Crystal; Space group; System; Functional; Remark; Result
diamond-cubic germanium; Fd-3m, #227; bismuth–vacancy pair (E center) (Vac_Ge–Bi_Ge), net spin 1 μB at charge 0 and 2 μB at charge -1; HISS; "the spin is unsure; such values missed their lab check"; "emission bandwidth at 0 K for electron capture by a center of charge 0 0.09 eV; emission linewidth at 0 K for hole capture by the -1 charge state 0.07 eV"
wurtzite GaN; P63mc; Ge on N's site, net spin 1 μB at charge 0 and 0 μB at charge -1; HISS; such values missed their lab check; "emission bandwidth at 0 K for electron capture by a center of charge 0 0.43 eV; emission linewidth at 0 K for hole capture by the -1 charge state 0.40 eV"
4H-silicon carbide; -; vacancy-boron pair (Vac_Si–B_Si), on the hexagonal site of Si and the hexagonal site of Si, net spin 1 μB at charge 0 and 0 μB at charge -1; HSE06; "the same atoms are lower as another defect; may be a broken-symmetry spin state; the spin is unsure; such values missed their lab check"; "emission bandwidth at 0 K for electron capture by a center of charge 0 0.41 eV; emission linewidth at 0 K for hole capture by the -1 charge state 0.35 eV"
C; Fd-3m; F on C's site, net spin 2 μB at charge -1 and 1 μB at charge -2; HISS; such values missed their lab check; emission linewidth at 0 K for hole capture by the -2 charge state 0.18 eV
c-silicon; -; nickel-sulfur pair (Ni_i–S_Si), net spin 1 μB at charge +1 and 0 μB at charge 0, in a metastable form at charge +1; HISS; "it has rearranged away from the named sites; such values missed their lab check"; "emission bandwidth at 0 K for electron capture by a center of charge +1 0.15 eV; emission linewidth at 0 K for hole capture by the 0 charge state 0.15 eV"
IGZO (InGaZnO4); P2/m, #10; selenium substituting for oxygen (Se_O), with its cations ordered, on the O site with 2 Ga + 2 Zn neighbours at a mean 2.03 Å, net spin 1 μB at charge +1 and 0 μB at charge 0, in a metastable form at charge 0; HSE06; "one charge is never the lowest (negative U); such values missed their lab check"; "emission bandwidth at 0 K for electron capture by a center of charge +1 0.42 eV; emission linewidth at 0 K for hole capture by the 0 charge state 0.39 eV"
monoclinic HfO2; P21/c; interstitial C, net spin 1 μB at charge -1 and 0 μB at charge -2, in a metastable form at charge -1; DD-r2SCAN; "one charge is never the lowest (negative U); such values missed their lab check"; emission bandwidth at 0 K for electron capture by a center of charge -1 0.52 eV
hafnon (hafnium silicate); -; oxygen vacancy defect (Vac_O), net spin 0 μB at charge -2 and 1 μB at charge -3; DD-r2SCAN; "the spin is unsure; a lower electronic state was found; such values missed their lab check"; emission linewidth at 0 K for hole capture by the -3 charge state 0.56 eV
β-gallium oxide; -; arsenic substituting for oxygen (As_O), on the O site with 3 Ga neighbours at a mean 1.87 Å, net spin 1 μB at charge +2 and 0 μB at charge +1, in a metastable form at charge +2; HISS; "one charge is never the lowest (negative U); such values missed their lab check"; emission bandwidth at 0 K for electron capture by a center of charge +2 0.58 eV
beta-silicon nitride; -; osmium substituting for silicon (Os_Si), net spin 1 μB at charge +1 and 0 μB at charge 0; r2SCAN; such values missed their lab check; emission bandwidth at 0 K for electron capture by a center of charge +1 0.49 eV
corundum (alumina); -; sulfur substituting for oxygen (S_O), net spin 0 μB at charge +4 and 1 μB at charge +3; DD-r2SCAN; "it has rearranged away from the named sites; one charge is never the lowest (negative U); an unsure charge correction; such values missed their lab check"; emission linewidth at 0 K for hole capture by the +3 charge state 0.87 eV
HfZrO4; Pc; Co on Hf's site, net spin 4 μB at charge +1 and 5 μB at charge 0, in a metastable form at charge +1; HISS; "the same atoms are lower as another defect; may be a broken-symmetry spin state; such values missed their lab check"; emission bandwidth at 0 K for electron capture by a center of charge +1 0.55 eV
zinc blende Si0.5Ge0.5; -; nickel substituting for silicon (Ni_Si), an ordered alloy, net spin 2 μB at charge 0 and 1 μB at charge -1; HSE06; "the same atoms are lower as another defect; the spin is unsure; such values missed their lab check"; "emission bandwidth at 0 K for electron capture by a center of charge 0 0.05 eV; emission linewidth at 0 K for hole capture by the -1 charge state 0.09 eV"
wurtzite AlN; P63mc; Zr on Al's site, net spin 1 μB at charge 0 and 2 μB at charge -1; HSE06; such values missed their lab check; emission linewidth at 0 K for hole capture by the -1 charge state 0.49 eV
zinc-blende GaP; F-43m; Tc on Ga's site, net spin 0 μB at charge 0 and 1 μB at charge -1; DD-r2SCAN; such values missed their lab check; "emission bandwidth at 0 K for electron capture by a center of charge 0 0.15 eV; emission linewidth at 0 K for hole capture by the -1 charge state 0.15 eV"
α-quartz silica; P3_221, #154; nitrogen interstitial (N_i), net spin 1 μB at charge 0 and 0 μB at charge -1; HISS; such values missed their lab check; "emission bandwidth at 0 K for electron capture by a center of charge 0 0.56 eV; emission linewidth at 0 K for hole capture by the -1 charge state 0.63 eV"
disilicon dinitride oxide (Si2N2O); Cmc2_1, #36; silicon vacancy defect (Vac_Si), net spin 1 μB at charge +1 and 0 μB at charge 0; DD-r2SCAN; such values missed their lab check; "emission bandwidth at 0 K for electron capture by a center of charge +1 0.67 eV; emission linewidth at 0 K for hole capture by the 0 charge state 0.62 eV"
monoclinic zirconia; -; rhenium substituting for zirconium (Re_Zr), net spin 1 μB at charge -4 and 0 μB at charge -5; DD-r2SCAN; "one charge is never the lowest (negative U); the host also self-traps holes; such values missed their lab check"; emission linewidth at 0 K for hole capture by the -5 charge state 0.49 eV
CuAu-I ordered InGaAs2; P-4m2; Pt on Ga's site, net spin 0 μB at charge +1 and 1 μB at charge 0; DD-r2SCAN; "the spin is unsure; such values missed their lab check"; "emission bandwidth at 0 K for electron capture by a center of charge +1 0.09 eV; emission linewidth at 0 K for hole capture by the 0 charge state 0.08 eV"
A-lanthanum oxide; -; oxygen vacancy defect (Vac_O), on the O site with 6 La neighbours at a mean 2.73 Å, net spin 0 μB at charge +2 and 1 μB at charge +1, in a metastable form at charge +2; HISS; "the host also self-traps holes; such values missed their lab check"; emission linewidth at 0 K for hole capture by the +1 charge state 0.40 eV